monoclinic Co<sub>4</sub>Ir<sub>2</sub>Ni<sub>3</sub> (C2/m)
functional: DFT-PBEsol
density of states within about 0.4 eV of the Fermi energy: 1.509 states/eV per atom
spin polarisation of the electronic states near the Fermi level: -17.04 %
Voigt–Reuss–Hill shear modulus: 127.3 GPa
modulus of elasticity (Hill average): 316.1 GPa
ω<sub>max</sub>(Γ) of the simulation cell: 273.3 cm⁻¹
max. atomic spin moment m<sub>s</sub>: 1.250 μB

Ta4Nb5 (P-3m1)
functional: TM
remark: doubtful: it includes the strain energy of another functional's geometry
heat of formation: 0.00 eV per atom

tetragonal Ti<sub>2</sub>Rh<sub>2</sub>AsP (P-4m2)
functional: r2SCAN+D3(BJ)
remark: doubtful
ε(0): 23.8

trigonal Fe<sub>2</sub>Co (P-3m1), (0001) in-plane biaxial strain of +3%, no out-of-plane cell relaxation
functional: DFT-PBEsol
total magnetic moment per atom: 2.31 μB/atom